Calculations on a 2D slab of gallium monosulfide (GaS) (in-plane uniaxial ε = -0.8%, ⊥ shortest lattice translation) with PET-OMat-S (machine-learned potential) yield a strain energy of 0.421 meV per atom and a 2D uniaxial stress σ (positive in tension) of -0.602 N/m.